First-principles data

With DFT-r2SCAN, we obtain for tetragonal Pb3Sr5F (#140) a total spin mag. moment incl. SO coupling of 0.31 μB per formula unit.

Calculations on monoclinic MnBiO3 (#9) with r²SCAN+U yield a total spin mag. moment incl. SO coupling of 3.99 μB per formula unit.

Calculations on IrTa(PO4)3 (P1) with DFT-r2SCAN yield a total spin mag. moment incl. SO coupling of 0.13 μB per formula unit.

Calculations on tetragonal AuCa2SrBa (#123) with DFT-r2SCAN yield a total spin mag. moment incl. SO coupling of 0.01 μB per formula unit.